Simulation summary

formula	symmetry	method	bulk modulus [GPa]
SrNi2As2	I4/mmm	r2SCAN meta-GGA	66
GaMn2	P63/mmc	r2SCAN meta-GGA	80
FeO4Os	I41md	r2SCAN+U	230
BeMnS2	R3m	r2SCAN meta-GGA	71